{"formula": "trigonal FrP₃O₈", "sg": "P3̄", "xc": "r²SCAN", "V/N [A^3/atom]": 14.2}
{"formula": "monoclinic NpBrCl₂", "sg": "Cc", "xc": "r2SCAN+U", "V/N [A^3/atom]": 35.2}
{"formula": "monoclinic Co₄Ni₈Pt", "sg": "C2/m", "xc": "r²SCAN", "V/N [A^3/atom]": 11.0}
{"formula": "tetragonal SrCuMg₃₀O₃₂", "sg": "P4/mmm", "xc": "r2SCAN+U", "V/N [A^3/atom]": 9.6}